DFT-r2SCAN predicts that the B-O pair (interstitial B and interstitial O) in Ru in P6_3/mmc (96-site supercell, 2.44 Å apart, sharing 2 host neighbours, B beside 6 Ru, O beside 4 Ru) (remark: not checked against measurements; may not be converged with the cell's size) has a binding energy (positive for attraction) of -0.251 eV.
DFT-r2SCAN predicts that the N-P pair (interstitial N and P on Mo's site) in Mo in Im-3m (108-site supercell, 2.84 Å apart, sharing no host neighbours, N beside 5 Mo) (remark: not checked against measurements; the interaction reaches far, so further shells and periodic images may matter; may not be converged with the k-mesh) has a binding energy (positive for attraction) of 0.060 eV.
RPBE on rescaled r2SCAN geometries gives the Co-P pair (Co on Cu's site and P on Cu's site) in Cu in Fm-3m (108-site supercell, 2.44 Å apart, on lattice sites 2.53 Å apart, sharing 4 host neighbours) (remark: the same calculation in r2SCAN missed its lab check on indium's pairs in Cu and Ag) a binding energy (positive for attraction) of 0.166 eV.